Li₂Ti₂CrO₇ (P2₁/m, No. 11) by PBE+U -> unit cell dimension a 7.560 angstrom, lattice constant b 3.745 angstrom, length of lattice vector c 9.385 angstrom, conventional-cell β 96.80 °